Simulation summary

Task: estimate the r2SCAN on HSE06 geometries result for F_O–La_Zr in monoclinic ZrO2 [P21/c] (charge +1, spin 1/2, on the O site with 3 Zr at a mean 2.09 Å, about C1 symmetry, nucleus: Zr with 7 O at 2.03 to 2.47 Å, 2.06 Å from the atom with the most spin) (remark: a lower, rearranged state exists; the isotropic part lacks core polarization; in a test radical the isotropic part was over 25% off the all-electron value).
Answer: b(⁹¹Zr) (axial hf coupling, A∥ = a + 2b) 0.74 MHz

Task: estimate the DD-RSH-CAM result for Er_Hf in HfSiO4 [I41/amd] (remark: a lower state may be missing; a charge may not be stable; this method missed its lab check; 4f levels left out).
Answer: acceptor ionization energy (0/-) 1.48 eV and trap depth E_c − E_t (0/-) 7.41 eV

Task: estimate the LAK on r2SCAN geometries result for an In atom (bonded to 6 O; 2.97 Å from the defect) at interstitial H (charge -1; as H on metal; nearest metals In at 1.9 Å, In at 2.0 Å, Zn at 2.5 Å, Zn at 2.8 Å and In at 3.0 Å) in indium zinc oxide (amorphous, 2 In per 1 Zn) (remark: such values missed their lab check, which had only other elements; a learned potential made the glass; usually not the lowest form at this charge).
Answer: indium-115 quadrupolar coupling C_Q 200 MHz

Task: estimate the r2SCAN+rVV10 result for the etch step (*N)2Si(OH)2 + H2O(g) + H2O(g) → (*N)Si(OH)3 + *NH + H2O(g) (H2O breaking the Si-N back bond, with a second H2O as the proton's relay; once the site has reacted with 1 H2O) on amorphous Si3N4 with 4.3 NH2 and 4.3 NH per nm² (at the Si that starts bonded to O at 1.65, O at 1.66, N at 1.74 and N at 1.74 Å, whose 1.74 Å bond breaks, 1.16 nm² cell) (remark: not checked against measurements; one patch of a glass that a learned potential made; one site of one small amorphous model; the surface is metastable, as it has a lower form).
Answer: total adsorption energy of the two co-adsorbed reactants (negative for exothermic adsorption) -1.21 eV and reaction energy ΔE at the most favourable site found (isolated reactants to isolated products) -1.45 eV

Task: estimate the RPBE on r2SCAN geometries result for vacancy-assisted Fe migration in Ni2Al3 [P-3m1] (substituting for Ni, as a complex with a vacant Ni site) (remark: not checked against measurements; the whole cell distorts, so it may depend on the cell's size; activation energies built on it missed their lab check).
Answer: barrier to migration parallel to the (001) plane 2.43 eV, upper bound on the 3D migration barrier 2.45 eV and highest transition-state energy among the impurity hops, referenced to the ground-state impurity–vacancy complex 2.43 eV

Q: What does LC-ωPBE-D3(BJ)/SMD//B3LYP-D4 give for the aqueous cleavage of the Si-C bond of SiF3-CH2NH2 (a cluster model of a low-k film, as made or after a plasma) by water (3 further explicit waters, in pure water, associative path) (remark: this method missed its lab check; the change with temperature is unreliable)?
A: The decadic logarithm of the Eyring–Polanyi rate per bond in s⁻¹ at 80 °C in neat water is -7.6 and the decadic logarithm of the Eyring–Polanyi rate per bond in s⁻¹ at 160 °C in neat water is -4.0.

Q: What does HSE06 ΔSCF on r2SCAN geometries give for Ge on Al's site next to S on N's site in wurtzite AlN [P63mc] (charge -2, atom: Al with 3 N at 1.85 to 1.88 Å and 1 S at 2.22 Å, 2.2 Å from the defect) (remark: such values missed their lab check, which had only other elements)?
A: The ΔE_B(Al 2p) relative to the perfect crystal is -0.52 eV.

Task: estimate the rev-vdW-DF2//r2SCAN+rVV10 result for the reaction Ca* + 2 HCl(g) + 2 pyridine(g) → Ca vacancy holding 2 H + CaCl2(py)2(g) (py = pyridine) at a top Ca atom (originally bonded to 5 O) on CaO (100) surface, no adsorbates (1.37 nm^2 surface supercell) (remark: not checked against measurements).
Answer: overall reaction energy per atom removed -2.05 eV